Computed values

r2SCAN+rVV10 run on BiPdCa (No. 62) finished: formation energy from the elements = -0.82 eV atom⁻¹
r2SCAN+rVV10 run on CoSbS (No. 198) finished: magnetic moment per atom = 0.00 Bohr magnetons per atom
HSE06 run on Rb4MoO4(O2) (P1) finished: theoretical smallest valence-to-conduction band separation at the same k-point = 2.82 eV
PBE run on Ca₂LiF₅ (No. 15) finished: formation energy from the elements = -3.64 eV atom⁻¹
HSE06 run on HgPt2I6 (C2/m) finished: theoretical E_g = 1.81 eV
r2SCAN run on Ti2AlB6 (P6/mmm) finished: theoretical E_g = 0.00 eV
r2SCAN+rVV10 run on Ba5In3 (I4/mcm) finished: atomic volume = 44.9 Å³/atom
PBE run on Cs2HfSe3 (Cmcm) finished: formation energy from the elements = -1.39 eV atom⁻¹